Computed values

According to HSE12s, Pt2ZnGa2 [P-3m1] has a volume of 16.2 Å³ per atom.